optB88-vdW gives hexagonal BaCaPH (P63mc, no. 186) a bulk modulus of 35 GPa.